DFT results

strontium tin oxide (SrSnO3) in Cmcm, [100] axis strained by +1.6%, remaining dimensions unchanged by HISS -> calculated band gap 4.88 eV [experimental value: unstrained SrSnO3 (Pnma): band gap = 4.0 eV (approximate value)]
BaPdRhGe2 in I-4m2 by HSE06 hybrid DFT (remark: doubtful: it includes the strain energy of another functional's geometry) -> formation energy -0.77 eV per atom
MnRh2Ti in Fm-3m by DFT (PBEsol) (remark: without LO-TO splitting) -> highest zone-center phonon frequency 240 cm⁻¹
V4AgCuC2 in P-6m2 by r2SCAN meta-GGA -> resistivity at 300 K 41.2 μΩ cm
SnHf2SiO8 in P2/m by DFT (PBEsol) -> calculated smallest direct gap 2.255 eV
Ba2Sr2P2O in I4/mmm, +2% biaxial strain parallel to (001), zero out-of-plane strain by SevenNet-0+D3(BJ) (machine-learned potential) (remark: without LO-TO splitting) -> highest zone-center phonon frequency 271 cm⁻¹
LuRuIrGa2 in I-4m2 by DFT (PBEsol) -> elastic constant C33 191.3 GPa, elastic constant C44 8.65 GPa, Drude plasma energy (mean over directions) 2.615 eV, Drude plasma energy (in the basal plane) 2.802 eV, Drude plasma energy (along c) 2.192 eV, resistivity times mean free path, ρλ (mean over directions) 29.03 10⁻¹⁶ Ω m²
germanium(II) sulfide (GeS) in R-3m by rVV10 -> lowest optical phonon at the zone centre (negative if imaginary) 67.91 cm⁻¹
Ca4NPTe in Cmcm by DD-r²SCANH+SOC -> calculated band gap 1.82 eV
boron monoselenide (BSe) in R-3m, +1.6% biaxial strain parallel to (0001), zero out-of-plane strain by evGW0@r²SCAN (remark: doubtful: a control may not isolate what it is meant to, or may not be quite as described) -> calculated band gap 2.82 eV
TiSn3O8 in C222 by DFT (PBEsol) -> volume 13.2 Å³ per atom
Ti3VO6 in R3 by DFT (PBEsol) -> calculated band gap 0.00 eV